Simulation summary

CdSc2S4 [P-42m] / N12 / elastic stiffness c13 23.02 GPa / elastic stiffness c33 35.14 GPa / elastic stiffness c44 15.43 GPa / Voigt-Reuss-Hill Poisson ratio ν_VRH 0.322 / polycrystalline longitudinal sound velocity 3.833 km/s / transverse elastic wave velocity in the polycrystal 1.964 km/s
NiPtRhW [I4̄m2] / PBEsol / elastic stiffness c13 237.7 GPa / elastic stiffness c33 464.3 GPa / elastic stiffness c44 170.6 GPa / direction-averaged ω_p 4.970 eV / basal-plane Drude plasma energy ħω_p 4.830 eV / Drude plasma energy ħω_p along the c axis 5.237 eV
CdAgCsTe₂ [I4̄m2] / PBEsol / elastic stiffness c13 14.74 GPa / elastic stiffness c33 31.72 GPa / elastic stiffness c44 3.71 GPa / Voigt-Reuss-Hill Poisson ratio ν_VRH 0.353 / polycrystalline longitudinal sound velocity 2.321 km/s / transverse elastic wave velocity in the polycrystal 1.106 km/s
RuMoTi₂ [P4/mmm] / PBEsol / elastic stiffness c13 134.3 GPa / elastic stiffness c33 343.1 GPa / elastic stiffness c44 75.21 GPa / Voigt-Reuss-Hill Poisson ratio ν_VRH 0.326 / polycrystalline longitudinal sound velocity 6.204 km/s / transverse elastic wave velocity in the polycrystal 3.153 km/s
ordered W₀.₅Mo₀.₅Pt [P4/mmm] / SOGGA / elastic stiffness c13 224.3 GPa / elastic stiffness c33 521.7 GPa / elastic stiffness c44 215.6 GPa / Voigt-Reuss-Hill Poisson ratio ν_VRH 0.279 / polycrystalline longitudinal sound velocity 5.408 km/s / transverse elastic wave velocity in the polycrystal 2.996 km/s
chalcopyrite lithium gallium selenide / LDA / elastic stiffness c13 38.15 GPa / elastic stiffness c33 58.63 GPa / elastic stiffness c44 27.18 GPa / Voigt-Reuss-Hill Poisson ratio ν_VRH 0.319 / polycrystalline longitudinal sound velocity 3.906 km/s / transverse elastic wave velocity in the polycrystal 2.015 km/s
RbRhTe2 [R3m] / PBEsol / elastic stiffness c13 26.55 GPa / elastic stiffness c33 57.24 GPa / elastic stiffness c44 20.51 GPa / Voigt-Reuss-Hill Poisson ratio ν_VRH 0.279 / polycrystalline longitudinal sound velocity 3.452 km/s / transverse elastic wave velocity in the polycrystal 1.911 km/s
CsNa2Au3Bi2 [R-3m] / optPBE-vdW (remark: doubtful: it relaxed to a cell whose proportions differ from the given one's by over 8%) / elastic stiffness c13 16.51 GPa / elastic stiffness c33 16.99 GPa / elastic stiffness c44 18.41 GPa / Voigt-Reuss-Hill Poisson ratio ν_VRH 0.295 / polycrystalline longitudinal sound velocity 1.981 km/s / transverse elastic wave velocity in the polycrystal 1.067 km/s
ZnZr2Sn [I4/mmm] / PBEsol / elastic stiffness c13 90.71 GPa / elastic stiffness c33 159.3 GPa / elastic stiffness c44 91.62 GPa / direction-averaged ω_p 4.431 eV / basal-plane Drude plasma energy ħω_p 4.923 eV / Drude plasma energy ħω_p along the c axis 3.229 eV
CaKCsH₄ [I4mm] / PBEsol / elastic stiffness c13 8.00 GPa / elastic stiffness c33 32.71 GPa / elastic stiffness c44 8.35 GPa / Voigt-Reuss-Hill Poisson ratio ν_VRH 0.232 / polycrystalline longitudinal sound velocity 3.716 km/s / transverse elastic wave velocity in the polycrystal 2.197 km/s
CdK₂SiS₄ [I4̄2m] / PBEsol / elastic stiffness c13 10.55 GPa / elastic stiffness c33 95.93 GPa / elastic stiffness c44 8.67 GPa / Voigt-Reuss-Hill Poisson ratio ν_VRH 0.290 / polycrystalline longitudinal sound velocity 3.897 km/s / transverse elastic wave velocity in the polycrystal 2.119 km/s
KIrSe2 [P-3m1] / PBEsol / elastic stiffness c13 34.58 GPa / elastic stiffness c33 85.44 GPa / elastic stiffness c44 27.96 GPa / Voigt-Reuss-Hill Poisson ratio ν_VRH 0.270 / polycrystalline longitudinal sound velocity 3.920 km/s / transverse elastic wave velocity in the polycrystal 2.201 km/s
ZnAu₂Ni [P4/mmm] / PBEsol / elastic stiffness c13 152.1 GPa / elastic stiffness c33 204.4 GPa / elastic stiffness c44 81.43 GPa / Voigt-Reuss-Hill Poisson ratio ν_VRH 0.363 / polycrystalline longitudinal sound velocity 4.017 km/s / transverse elastic wave velocity in the polycrystal 1.864 km/s
Pb₂TlKBr₆ [R3] / PBEsol / elastic stiffness c13 17.79 GPa / elastic stiffness c33 20.39 GPa / elastic stiffness c44 7.30 GPa / Voigt-Reuss-Hill Poisson ratio ν_VRH 0.390 / polycrystalline longitudinal sound velocity 2.308 km/s / transverse elastic wave velocity in the polycrystal 0.979 km/s
Mg3Zn3S5Se [P3m1] / PBEsol / elastic stiffness c13 41.45 GPa / elastic stiffness c33 114.5 GPa / elastic stiffness c44 17.75 GPa / Voigt-Reuss-Hill Poisson ratio ν_VRH 0.341 / polycrystalline longitudinal sound velocity 5.373 km/s / transverse elastic wave velocity in the polycrystal 2.638 km/s
LaFI2 [P63/mmc] / PBEsol+D3 / elastic stiffness c13 11.55 GPa / elastic stiffness c33 34.36 GPa / elastic stiffness c44 11.21 GPa / Voigt-Reuss-Hill Poisson ratio ν_VRH 0.265
LaCsSe₂ [R3̄m] / PBEsol / elastic stiffness c13 22.27 GPa / elastic stiffness c33 58.82 GPa / elastic stiffness c44 19.98 GPa / Voigt-Reuss-Hill Poisson ratio ν_VRH 0.268 / polycrystalline longitudinal sound velocity 3.423 km/s / transverse elastic wave velocity in the polycrystal 1.926 km/s
Pb₂TeBr₂ [R3̄m] / LDA / elastic stiffness c13 18.28 GPa / elastic stiffness c33 28.77 GPa / elastic stiffness c44 13.60 GPa / Voigt-Reuss-Hill Poisson ratio ν_VRH 0.293
AgPN2 [I-42d] / GAM / elastic stiffness c13 136.6 GPa / elastic stiffness c33 242.2 GPa / elastic stiffness c44 115.8 GPa / Voigt-Reuss-Hill Poisson ratio ν_VRH 0.280 / polycrystalline longitudinal sound velocity 6.878 km/s / transverse elastic wave velocity in the polycrystal 3.800 km/s
Sr₂TeH₂ [I4/mmm] / PBEsol / elastic stiffness c13 23.26 GPa / elastic stiffness c33 53.85 GPa / elastic stiffness c44 22.63 GPa / Voigt-Reuss-Hill Poisson ratio ν_VRH 0.246 / polycrystalline longitudinal sound velocity 3.915 km/s / transverse elastic wave velocity in the polycrystal 2.271 km/s
AlCuNi₂ [P4/mmm] / PBEsol / elastic stiffness c13 165.2 GPa / elastic stiffness c33 239.3 GPa / elastic stiffness c44 142.8 GPa / direction-averaged ω_p 3.917 eV / basal-plane Drude plasma energy ħω_p 3.400 eV / Drude plasma energy ħω_p along the c axis 4.787 eV
RaNa₂SiS₄ [I4̄2m] / PBEsol / elastic stiffness c13 22.44 GPa / elastic stiffness c33 53.49 GPa / elastic stiffness c44 15.12 GPa / Voigt-Reuss-Hill Poisson ratio ν_VRH 0.315 / polycrystalline longitudinal sound velocity 3.980 km/s / transverse elastic wave velocity in the polycrystal 2.070 km/s
ZnTiN2 [I-42d] / PBEsol / elastic stiffness c13 149.2 GPa / elastic stiffness c33 228.4 GPa / elastic stiffness c44 80.41 GPa / Voigt-Reuss-Hill Poisson ratio ν_VRH 0.347 / polycrystalline longitudinal sound velocity 7.070 km/s / transverse elastic wave velocity in the polycrystal 3.419 km/s
Sr2Sc [R-3m] / PBEsol / elastic stiffness c13 8.02 GPa / elastic stiffness c33 44.14 GPa / elastic stiffness c44 8.54 GPa / direction-averaged ω_p 2.028 eV / basal-plane Drude plasma energy ħω_p 2.038 eV / Drude plasma energy ħω_p along the c axis 2.009 eV
VPt2Ag [P4/mmm] / HSE06 / elastic stiffness c13 137.8 GPa / elastic stiffness c33 250.2 GPa / elastic stiffness c44 78.50 GPa / Voigt-Reuss-Hill Poisson ratio ν_VRH 0.325 / polycrystalline longitudinal sound velocity 4.408 km/s / transverse elastic wave velocity in the polycrystal 2.246 km/s
ZnAuPd [I4mm] / PBEsol / elastic stiffness c13 161.6 GPa / elastic stiffness c33 169.9 GPa / elastic stiffness c44 72.89 GPa / Voigt-Reuss-Hill Poisson ratio ν_VRH 0.407 / polycrystalline longitudinal sound velocity 3.910 km/s / transverse elastic wave velocity in the polycrystal 1.551 km/s
LaSH [P6̄m2] / PBEsol / elastic stiffness c13 36.80 GPa / elastic stiffness c33 168.3 GPa / elastic stiffness c44 47.49 GPa / Voigt-Reuss-Hill Poisson ratio ν_VRH 0.240 / polycrystalline longitudinal sound velocity 5.431 km/s / transverse elastic wave velocity in the polycrystal 3.176 km/s
In₂MgGeO₆ [R3̄] / PBEsol / elastic stiffness c13 58.25 GPa / elastic stiffness c33 214.1 GPa / elastic stiffness c44 69.09 GPa / Voigt-Reuss-Hill Poisson ratio ν_VRH 0.253 / polycrystalline longitudinal sound velocity 6.196 km/s / transverse elastic wave velocity in the polycrystal 3.563 km/s
Pb3CdS4 [R-3m] / PBEsol / elastic stiffness c13 51.16 GPa / elastic stiffness c33 92.86 GPa / elastic stiffness c44 35.25 GPa / Voigt-Reuss-Hill Poisson ratio ν_VRH 0.321 / polycrystalline longitudinal sound velocity 3.682 km/s / transverse elastic wave velocity in the polycrystal 1.889 km/s
GaLaLi₂O₄ [I4̄2m] / HSEsol / elastic stiffness c13 88.20 GPa / elastic stiffness c33 146.6 GPa / elastic stiffness c44 51.15 GPa / Voigt-Reuss-Hill Poisson ratio ν_VRH 0.309 / polycrystalline longitudinal sound velocity 6.145 km/s / transverse elastic wave velocity in the polycrystal 3.232 km/s
Rb6Au4BrCl [I4/mmm] / PBEsol / elastic stiffness c13 11.05 GPa / elastic stiffness c33 30.36 GPa / elastic stiffness c44 9.46 GPa / Voigt-Reuss-Hill Poisson ratio ν_VRH 0.264 / polycrystalline longitudinal sound velocity 2.207 km/s / transverse elastic wave velocity in the polycrystal 1.249 km/s
HfZrInAl [P4mm] / PBEsol / elastic stiffness c13 73.49 GPa / elastic stiffness c33 175.3 GPa / elastic stiffness c44 83.49 GPa / direction-averaged ω_p 4.696 eV / basal-plane Drude plasma energy ħω_p 5.388 eV / Drude plasma energy ħω_p along the c axis 2.844 eV